| compound | symmetry | method | static dielectric constant ε0 |
|---|---|---|---|
| Sr₃Ga₂N₄ | Pnna, no. 52 | DFT (r2SCAN) | 22.0 |